Calculated properties

compound  symmetry  case  method  remark  D(E) averaged from about 0.2 eV below to about 0.2 eV above EF [states/eV per atom]
La3Si2C2 (100) surface  I4/mmm  slab thickness = 5.7 Å  LDA  -  0.773
TiRu4Ge3  I4/mmm  (100) surface, 10.6 Å film  PBEsol  doubtful  0.510
PtAg (10-11) surface  R-3m  slab thickness = 7.2 Å  MS-PBEl  -  1.051
MoGeSi  P4/nmm  -  HISS  -  0.078